Simulation summary

Crystal & Symmetry & Case & Theory & Remark & E$_{form}$ [eV] \\
\hline
TlSe-type KInS2 & I4/mcm & neutral H interstitial, 32-atom cell, from the pure elements & HSE06 & doubtful: it includes the strain energy of another functional's geometry & 2.45 \\
Ga$_4$Ti$_2$Dy & I4/mmm & neutral vacancy on the titanium sublattice, 28-atom cell, chemical potentials of the pure elements & PBEsol & - & 2.12 \\
Ag$_2$MgGeTe$_4$ & I-42m & neutral magnesium-on-germanium antisite defect, 32-atom cell, chemical potentials of the pure elements & r2SCAN & - & -0.91 \\
CaPS$_3$ & R-3 & neutral calcium self-interstitial, 40-atom cell, chemical potentials of the pure elements & TM & doubtful: it includes the strain energy of another functional's geometry & -0.67 \\
disilicon carbide & I-4m2 & neutral vacancy on the silicon sublattice (next to 2 C), Si-rich environment, 54 atoms per supercell & PET-OMAD-S (machine-learned potential) & - & 0.41 \\
InAl3N4 & P21 & neutral In-on-Al antisite (site 1 of 3), 32-atom cell, from the pure elements & r²SCAN+SOC & doubtful: it includes the strain energy of another functional's geometry & 3.32 \\
CuMoTi$_2$ & Fm-3m & neutral vacancy on the copper sublattice, 32-atom cell, chemical potentials of the pure elements & r²SCAN+D3(BJ) & - & 2.31 \\
In3Ga2P4As & Cm & neutral Cu interstitial, 30-atom cell, from the pure elements & HSE06 & doubtful: it includes the strain energy of another functional's geometry & 2.05 \\
Sn$_3$Rh$_4$Sr$_2$Sb & P-4m2 & neutral vacancy on the tin sublattice (4-fold site), 30-atom cell, chemical potentials of the pure elements & HSE06 & doubtful: it includes the strain energy of another functional's geometry & 1.99 \\
Ga$_6$PAs$_5$ & R3 & neutral phosphorus-on-arsenic antisite defect (site 1 of 3), 24-atom cell, chemical potentials of the pure elements & r2SCAN & - & -0.08 \\
ordered Hf$_{0.5}$Ti$_{0.5}$Zn & P4/mmm & neutral titanium-on-hafnium antisite defect, 32-atom cell, chemical potentials of the pure elements & r2SCAN & - & 0.08 \\
Sn$_4$GaMg$_3$Sr$_2$ & P-4m2 & neutral gallium-on-tin antisite defect (site 2 of 3), 30-atom cell, chemical potentials of the pure elements & LAK & doubtful: it includes the strain energy of another functional's geometry & -0.10 \\
ordered Cd$_{0.25}$Zn$_{0.75}$Te & P-4m2 & neutral cadmium-on-tellurium antisite defect (next to 4 Zn), 32-atom cell, chemical potentials of the pure elements & SOGGA & doubtful: it includes the strain energy of another functional's geometry & 3.26 \\
Sn$_3$GaPt$_2$Ca$_2$ & Cm & neutral gallium-on-platinum antisite defect (next to 3 Ca, 2 Ga and 4 Sn), 32-atom cell, chemical potentials of the pure elements & PBEsol & doubtful & 1.63 \\
RhPt2Zn & Cmmm & neutral Pt vacancy, 32-atom cell, from the pure elements & HSE06 & doubtful: it includes the strain energy of another functional's geometry & 2.15 \\
InCu$_6$O$_8$Cl & Fm-3m & neutral hydrogen interstitial, 32-atom cell, chemical potentials of the pure elements & HSE06 & doubtful: it includes the strain energy of another functional's geometry & -0.50 \\
In3As2Sb & Pmm2 & neutral Sb-on-In antisite (site 3 of 4), 24-atom cell, from the pure elements & SCAN & doubtful: it includes the strain energy of another functional's geometry & 1.70 \\
ordered Ga$_{0.625}$Al$_{0.375}$P$_{0.625}$As$_{0.375}$ & P1 & neutral vacancy on the gallium sublattice (site 3 of 5), 32-atom cell, chemical potentials of the pure elements & r²SCAN+D4 & - & 2.83 \\
Ru2RhAl3 & P4/mmm & neutral Ru vacancy, 24-atom cell, from the pure elements & optB88-vdW & doubtful: it includes the strain energy of another functional's geometry & 1.14 \\
BiHgBaRb & F-43m & neutral mercury-on-barium antisite defect, 32-atom cell, chemical potentials of the pure elements & AM05 & - & 2.43 \\
ScLa$_3$Sr$_3$Se$_8$ & R-3m & neutral vacancy on the selenium sublattice (5-fold site), 30-atom cell, chemical potentials of the pure elements & WC & doubtful: it includes the strain energy of another functional's geometry & 5.01 \\
Ag$_3$Pd$_{12}$Ge & P4/mmm & neutral vacancy on the palladium sublattice (site 1 of 5), 32-atom cell, chemical potentials of the pure elements & r2SCAN & - & 1.17 \\
ordered In$_{0.5}$Ga$_{0.5}$P$_{0.75}$As$_{0.25}$ & Pm & neutral phosphorus-on-arsenic antisite defect (next to 1 Ga and 3 In), 32-atom cell, chemical potentials of the pure elements & PBEsol & - & -0.15 \\
ordered CdS$_{0.25}$Se$_{0.75}$ & Pm & neutral sulfur self-interstitial, 32-atom cell, chemical potentials of the pure elements & r2SCAN & - & 1.43 \\
Ba2AuIn4Ge3 & P-4m2 & neutral In-on-Ba antisite, 30-atom cell, from the pure elements & PET-OMAD-S (machine-learned potential) & - & 2.34 \\
MoV$_2$Nb & P4/mmm & neutral niobium-on-molybdenum antisite defect, 32-atom cell, chemical potentials of the pure elements & PET-OMat-S (machine-learned potential) & - & 0.43 \\
Ga$_2$Pt$_9$Fe & P4/mmm & neutral vacancy on the platinum sublattice (site 3 of 4), 48-atom cell, chemical potentials of the pure elements & r²SCAN+rVV10 & not the ground state; doubtful: it includes the strain energy of another functional's geometry & 1.38 \\
Al$_4$GaInAs$_6$ & Cm & neutral vacancy on the arsenic sublattice (site 6 of 6), 36-atom cell, chemical potentials of the pure elements & LDA & doubtful: it includes the strain energy of another functional's geometry & 3.19 \\
AlGa$_6$P$_3$As$_4$ & Imm2 & neutral vacancy on the gallium sublattice (site 6 of 6), 28-atom cell, chemical potentials of the pure elements & LDA & doubtful: it includes the strain energy of another functional's geometry & 3.97 \\
AlGa$_2$Sb$_3$ & Cm & neutral vacancy on the antimony sublattice (next to 1 Al and 3 Ga), 36-atom cell, chemical potentials of the pure elements & PBEsol & doubtful & 2.66 \\
Hg5O4Cl2 & Ibam & neutral O interstitial, 44-atom cell, from the pure elements & SOGGA11 & doubtful: it includes the strain energy of another functional's geometry & 2.06 \\
SnGe$_{10}$Si & P3m1 & neutral germanium-on-tin antisite defect, 48-atom cell, chemical potentials of the pure elements & r²SCAN+rVV10 & - & -0.29 \\